Simulation summary

monoclinic ordered WAl0.5In0.5O4 (Cm, No. 8) | HSE06 hybrid DFT | energy of mixing from WAlO4 and WInO4 in the C2/m structure: 19.39 meV/atom